CoZr4(AsO4)6 [Pc] was studied in r2SCAN+U (remark: the magnetic order is undecided), where its magnetic moment equals 0.1 μB/atom.
Within DFT (r2SCAN), triclinic MgNbO<sub>3</sub> [P-1] (spin-unpolarized) is found to have a cohesive energy E<sub>c</sub> of 6.19 eV atom⁻¹.
Within derived from HSE06, and from the study of doping limits (r2SCAN, against HSE06's band edges), CaMg7Si8As16 [P1] is found to have a width of the Fermi-level window between the doping limits of 0.39 eV.
ThMnAs2 [P-3m1] was studied in DFT (r2SCAN), where its calculated density equals 7.52 g/cm^3, its formation energy ΔE<sub>cp</sub> relative to the most competing phases equals 205 meV atom⁻¹, its cohesive energy E<sub>c</sub> equals 4.60 eV atom⁻¹ and its DOS at the Fermi level equals 0.08 per eV per atom.
Within DFT (r2SCAN), hexagonal TiAuAl [P6<sub>3</sub>/mmc] is found to have a calculated density of 9.19 g/cm^3, a formation energy ΔE<sub>cp</sub> relative to the most competing phases of -33 meV atom⁻¹, a cohesive energy E<sub>c</sub> of 4.46 eV atom⁻¹ and a DOS at the Fermi level of 0.57 per eV per atom.
ReAsS [Pmn21] was studied in DFT (r2SCAN), where its magnetic moment equals 0.0 μB/atom.
GaGeO3 [P-31m] was studied in DFT (r2SCAN), where its rigidity modulus equals 64 GPa and its modulus of elasticity in tension equals 165 GPa.
trigonal MgAl<sub>2</sub>Te<sub>4</sub> [P-3m1] was studied in DFT (r2SCAN), where its magnetic moment equals 0.0 μB/atom.